gallium trifluoride in Pm$\bar{3}$m, cubic | r2SCAN shifted to the HSE06 gap | long-wavelength limit of the optical refractive index n$_{∞}$ 1.40 | ε$_{∞}$ 1.97 | index of refraction n for 589 nm light 1.41 | V$_{d}$ 97 | photon energy hν at the 1 per micron onset of direct absorption 7.83 eV | calculated absorption edge offset above E$_{g}$ 0.73 eV; vs experiment: GaF3 (R-3c): refractive index = 1.457 (at 589 nm)
Cs$_{6}$OTe$_{2}$ in Fm$\bar{3}$m, cubic | r2SCAN+rVV10 shifted to the HSE06 gap | long-wavelength limit of the optical refractive index n$_{∞}$ 2.09 | ε$_{∞}$ 4.36 | index of refraction n for 589 nm light 2.23 | photon energy hν at the 1 per micron onset of direct absorption 3.09 eV | calculated absorption edge offset above E$_{g}$ 0.52 eV | photon energy hν at the 10 per micron onset of direct absorption 3.49 eV